| formula | space group | case | method | remark | result |
|---|---|---|---|---|---|
| gas-phase dissociative ionization e⁻ + SiH3(iPr) → SiH3 + iPr⁺ + 2 e⁻ | - | - | r²SCAN-D4//ωB97X-D3(BJ) | not checked against measurements | thermochemical threshold energy at 0 K 10.47 eV |
| Pd$_3$B | Pnma, #62 | - | r²SCAN+rVV10//rev-vdW-DF2 | not checked against measurements; counts from a falsely ferromagnetic state of an element | harmonic free energy of formation at 200 °C -0.291 eV/atom; harmonic free energy of formation at 300 °C -0.294 eV/atom; harmonic free energy of formation at 400 °C -0.297 eV/atom |
| clean Cu(111) | - | reaction MoCp2H2 → MoH(C5H5)2* + H* (MoCp2H2 = bis(cyclopentadienyl)dihydridomolybdenum), simulation cell cross-section 0.88 nm² | rev-vdW-DF2//r²SCAN+rVV10 | not checked against measurements | reaction energy (from the separated reactants to the adsorbed products) -0.66 eV |
| Nb$_2$N | P-31m, #162 | interstitial Si | PBEsol on r²SCAN geometries | not checked against measurements; a lower, disordered structure isn't counted; it pushes an atom of N off its site | solution energy (against bulk Si) 3.26 eV |
| gaseous FeOCl2⁻ | - | sextet, anion of: dichlorooxoiron | ωB97X-D3(BJ) | - | Hirshfeld charge on the Fe atom 0.35 e; Hirshfeld charge on the O atom -0.51 e; Hirshfeld charge on each Cl atom -0.42 e; Hirshfeld spin population on the Fe atom 3.94; Hirshfeld spin population on the O atom 0.78; Hirshfeld spin population on each Cl atom 0.14 |
| decomposition of the AlI adsorbate to Al and I adatoms on molybdenum (111) | - | - | r²SCAN+rVV10//rev-vdW-DF2 | the same calculation in rev-vdW-DF2 missed its lab check; the saddle is mainly another motion than the bond's breaking | activation barrier from the adsorbed reactant 0.03 eV; energy of the transition state relative to the gas-phase reactant -4.43 eV |
| fluorinated (010)-oriented beta-phase Ga$_2$O$_3$, fluorine areal density 11.6×10¹⁴ cm⁻² | - | reaction Ga* + 3 F* + 3 HCl(g) → Ga vacancy + GaCl3(g) + 3 HF(g) at a top Ga atom (originally bonded to 3 F and 2 O), 1.37 nm^2 surface supercell | ωB97M-V//r²SCAN+rVV10 | r2SCAN+rVV10 missed its lab check on which materials etch; the surface is metastable, as it has a lower form | overall reaction energy per atom removed 3.72 eV |
| interstitial hydrogen near the interface of SiO$_2$ with Si$_{0.75}$Ge$_{0.25}$(110) pseudomorphically strained to Si | - | host a-SiO$_2$, depth from interface 2: 5.2 Å, bonded neighbors: 1 O at q = +1, 1 Si at q = -1 | HSE | one site in one model; a metastable level; its depth differs with its charge; this method missed its lab check | transition level above valence band of Si0.75Ge0.25 (0/-1) 0.35 eV; transition level below conduction band of Si0.75Ge0.25 (0/-1) 0.54 eV; transition level above valence band of amorphous SiO2 (0/-1) 4.21 eV; transition level below conduction band of amorphous SiO2 (0/-1) 3.26 eV |
| orthorhombic antipolar HfO$_2$ (space group No. 61, Pbca) containing cerium on 6.25% of its cation sites | - | -3% biaxial strain relative to the polar phase's (111) plane, lowest-energy orientation for this phase, one Hf$_{30}$Ce$_2$O$_{64}$ SQS cell | HSE06 on r²SCAN+rVV10 geometries | not checked against measurements | highest filled level relative to the polar Pca21 film's (aligned at the anions) -0.11 eV; lowest empty level relative to the polar Pca21 film's (aligned at the anions) 0.07 eV |
| amorphous In-Ga-Zn oxide (In:Ga:Zn = 4:1:1) | - | O atom (bonded to 3 In and 1 Ga; 2.50 Å from the defect) at an O vacancy (charge +2; the missing O was bonded to 4 In; nearest metals In at 2.2 Å, In at 2.2 Å, In at 2.7 Å, In at 3.4 Å and In at 3.7 Å) | LAK on r²SCAN geometries | such values missed their lab check; a learned potential made the glass; includes a lasting rearrangement of the glass | quadrupole coupling C_Q of ¹⁷O -2.07 MHz |
| clean Si(001)-(2×1) surface | - | reaction Ge2H6(g) → GeH3* + GeH3* (dissociative adsorption; the two halves go to facing atoms of two dimer rows) at whichever two nearby dimer atoms give the lowest path (bare Si and bare Si), periodic surface cell, 2.36 nm² | r²SCAN+rVV10 | - | Ge-Si distance at the transition state (a bond that the reaction forms, shorter of two) 2.79 Å; Ge-Si distance at the transition state (a bond that the reaction forms, longer of two) 3.08 Å; Ge-Ge distance at the transition state (a bond that the reaction breaks) 2.58 Å; lower bound on the transition state's imaginary frequency 113 cm-1 |
| (0001) face of 4H-SiC with every outermost silicon atom terminated by a single OH | - | etch step (*C)3Si(OH) + HF(g) → (*C)3SiF + H2O(g) (HF replacing OH), supercell cross-section 0.98 nm² | transition-state theory on HSE06-D3(BJ)//r²SCAN+rVV10 with a CCSD(T) cluster correction | r2SCAN+rVV10 missed its lab check on barriers; on the hexagonally stacked one of this polytype's two terraces | log10 of the rate of crossing the barrier in s⁻¹ (from the gas at 1 Torr, per free site, 25 °C) -20.5; log10 of the rate of crossing the barrier in s⁻¹ (from the gas at 1 Torr, per free site, 250 °C) -10.9; log10 of the rate of crossing the barrier in s⁻¹ (from the gas at 1 Torr, per free site, 600 °C) -5.8; log10 of the rate constant of crossing the barrier in s⁻¹ (from the adsorbed state, 25 °C) -16.4; log10 of the rate constant of crossing the barrier in s⁻¹ (from the adsorbed state, 250 °C) -4.2; log10 of the rate constant of crossing the barrier in s⁻¹ (from the adsorbed state, 600 °C) 2.3 |
| tetragonal (P42/nmc) ZrO2 with Se on 6.25% of the anion sites | - | variable-cell relaxation to zero stress, Zr$_{32}$O$_{60}$Se$_4$ supercell | r²SCAN | not checked against measurements; the tetragonal cell is distorted, and is tetragonal only on average; the cell is held, and may deform if free | mean optical permittivity 5.54 |
| gas-phase dissociative electron attachment e⁻ + Si(CH2Ph)(OMe)3 → Si(CH2Ph)(OMe)2 + OCH3⁻ | - | - | B2GP-PLYP-D3(BJ)//ωB97X-D3(BJ) | not checked against measurements | thermochemical threshold energy at 0 K 3.72 eV |
| Ir$_2$Al$_9$ | P2$_1$/c, #14 | - | rev-vdW-DF2 | - | highest phonon frequency, without LO-TO splitting 447 cm-1; zero-point energy 0.041 eV/atom; vibrational entropy at 298 K per mole of formula units 300.1 J/(mol K) |
| SiGe (F-43m) with C on 3.12% of the Ge sites (7.3×10²⁰ cm⁻³) | - | ordered alloy, periodic array of neutral dopants, at the undoped r2SCAN lattice | r²SCAN | not checked against measurements | mean linear lattice strain if the cell were freed -0.672 %; linear lattice strain per dopant density -9.18 Å³; theoretical change in the band gap from the dopants' lattice strain alone -0.031 eV |
| isolated Sr⁰–Re⁰ atom pair | - | lowest-lying state found, classical elastic scattering, repulsive part of the interaction, vs. relative kinetic energy | scalar-relativistic PBE0 | not checked against measurements | momentum-transfer cross section (at 100 eV) 4.97 Å²; momentum-transfer cross section (at 300 eV) 3.25 Å²; momentum-transfer cross section (at 1000 eV) 1.87 Å²; momentum-transfer cross section (at 3000 eV) 1.03 Å² |
| initially bare GaAs(110) surface at HF coverage of 2.2 nm⁻² | - | reaction HF(g) → HF(surface, split or whole), 1.35 nm^2 surface supercell | r²SCAN+rVV10 | this method missed its lab check on metals | mean reaction energy (from zero up to this coverage) -1.06 eV; mean reaction energy (from 0.7 per nm² up to this coverage) -1.10 eV |
| the gas-phase dissociative ionization e⁻ + nOctSH → CH3CH2CH2CH2CH2CH2CH2CHSH⁺ + H + 2 e⁻ | - | parent molecule: 1-octanethiol | r²SCAN-D4//ωB97X-D3(BJ) | not checked against measurements | thermochemical threshold energy at 0 K 10.42 eV |
| amorphous Si$_3$N$_4$ film surface with NH$_2$ and NH site densities of 4.3 and 4.3 nm⁻², respectively | - | reaction [C2H3O2]* + Mo(MeCp)(CO)2(NO) → [C2H3O2]Mo(MeCp)(CO)(NO)* + CO (Mo(MeCp)(CO)2(NO) = dicarbonyl(methylcyclopentadienyl)(nitrosyl)molybdenum) at a full inhibitor layer of acetic acid (bound by AcOH + NH2* → C2H3O2* + NH3; 4.3 per nm²), less one molecule per cell,, at a gas pressure of 10 Pa, in a 1.16 nm² simulation cell | transition-state theory on HSE06-D3(BJ)//r²SCAN+rVV10 | not checked against measurements; its edge-sharing tetrahedra may be unusually reactive; one patch of a glass that a learned potential made; the slab has a lower form; with estimated vibrations | Arrhenius activation energy of the reaction from the adsorbed state (250 °C) 1.77 eV; log10 of the rate constant of the reaction from the adsorbed state in s⁻¹ (250 °C) -4.0; log10 of the reverse rate constant in s⁻¹ (250 °C) 6.9; Arrhenius activation energy of desorption of the gaseous product (250 °C) 0.20 eV; log10 of the rate constant of desorption of the gaseous product in s⁻¹ (250 °C) 11.9; log10 of the reaction probability per collision (250 °C) -14.4 |
| aqueous cleavage of the Si-F bond of Si(OH)3-F by HO2⁻ (keeping its O-O bond) | - | 3 extra explicit H2O, [etchant] = 1 M, associative pathway | ωB97M-V/SMD//B3LYP-D4 | this method missed its lab check; the change with temperature is unreliable | Gibbs energy barrier at 80 °C (largest rise from the reactants or any minimum reached first) 31.6 kJ/mol; log10 of the Eyring rate per bond in s⁻¹ (80 °C, 1 mol/L of etchant) 8.2 |
| amorphous In-Ga-Zn-O (In:Ga:Zn = 2:1:1) | - | O atom (bonded to 1 In and 2 Ga at 1.83 to 2.23 Å), quenched structure 3, no defects | LAK on r²SCAN geometries | such values missed their lab check; a learned potential made the glass | quadrupole coupling C_Q of ¹⁷O 5.27 MHz |
| CoSi$_2$ | - | (153)-oriented surface, fluorite-type, no reconstruction, stepped surface with (111) terraces ending in a full Si-Co-Si layer, edge termination ranked third in stability by PBEsol at the midpoint of the chemical potential range, minimum coordination number 4 (on Co), Si-deficient by 1 atom per period with respect to the crystal and its terraces | LDA on rescaled PBEsol geometries | not checked against measurements | surface energy (chemical potentials midway between the pure elements' limits) 2.53 J/m2 |
| gas-phase dissociation Mg(NMe2) → Mg + NMe2 | - | - | ωB97M-V//ωB97X-D3(BJ) | not checked against measurements | bond dissociation energy at 0 K 1.03 eV |
| reaction CH$_3$C(C)CHC(C)CH$_3$* + O* → CH$_3$C(C)CHC(C)CH$_2$* + OH* on the Ru(0001) surface | - | - | optB88-vdW//rev-vdW-DF2 | not checked against measurements | reaction energy (each species adsorbed separately) 0.92 eV |
| N on O's site in amorphous Ga-Zn oxide (Ga:Zn = 2:1) | - | at an O site originally bonded to Ga at 1.84 Å, Ga at 1.88 Å, Zn at 1.96 Å | HSE06 (relaxed in HSE06) | a learned potential made the glass; not checked against measurements, and a related check on crystals missed; one site in one model | transition level below conduction band (+1/0) 1.56 eV; transition level below conduction band (0/-1) 1.78 eV; transition level above valence band (+1/-1) 1.16 eV; transition level above valence band (+1/0) 1.27 eV; transition level above valence band (0/-1) 1.05 eV |
| dissociative electron attachment to gas-phase TaO$_2$Br yielding Br⁻ and TaO$_2$ | - | - | B2GP-PLYP-D3(BJ)//ωB97X-D3(BJ) | not checked against measurements | thermochemical threshold energy at 0 K 0.74 eV |
| Ni substituting for W at the Σ9 (114)[1-10] symmetric tilt grain boundary in bcc W | - | nickel at an areal density of one atom per 0.21 nm² of interface, tensile loading normal to the interface at 0 K, no transverse strain allowed, 34-site bicrystal with a minimum width of 4.5 Å and interfaces 13 Å apart | RPBE | not checked against measurements | change in the ideal tensile strength from the clean boundary's -15.0 % |
| amorphous In-Ga-Zn oxide (In:Ga:Zn = 2:2:1) | - | O atom (bonded to 3 In; 3.36 Å from the defect) at interstitial H (charge +1; as a hydroxyl; nearest metals In at 2.3 Å, In at 2.6 Å, In at 2.7 Å, In at 2.7 Å and Ga at 3.0 Å) | LAK on r²SCAN geometries | such values missed their lab check; a learned potential made the glass; includes a lasting rearrangement of the glass | quadrupole coupling C_Q of ¹⁷O 3.51 MHz |
| gaseous GaMe(OSiH3) | - | name: methyl(siloxo)gallium | r²SCAN-D4//ωB97X-D3(BJ) | not checked against measurements | vertical ionization energy 7.91 eV; adiabatic ionization energy 6.78 eV; vertical electron affinity 1.16 eV; adiabatic electron affinity 1.62 eV; anion vertical detachment energy 1.95 eV |
| isolated Li⁰–Sb⁰ atom pair | - | most stable electronic state found | scalar-relativistic r²SCAN | - | highest occupied orbital energy (0.8 Å apart) -6.20 eV; highest occupied orbital energy (0.9 Å apart) -6.03 eV; highest occupied orbital energy (1 Å apart) -5.88 eV; highest occupied orbital energy (1.1 Å apart) -5.71 eV; highest occupied orbital energy (1.2 Å apart) -5.55 eV; highest occupied orbital energy (1.3 Å apart) -5.38 eV |
| HfSiO4 | I41/amd | P on Si's site, net spin 1 μB at charge -2 and 0 μB at charge -3 | HISS | one charge is never the lowest (negative U); it has rearranged away from the named sites; one vibration describes it poorly; such barriers missed their lab check, and real ones can be far lower | classical capture barrier from the configuration-coordinate curves (electron capture at charge -2) 0.33 eV; Marcus capture barrier (electron capture at charge -2) 0.05 eV; Marcus capture barrier (hole capture at charge -3) 2.00 eV |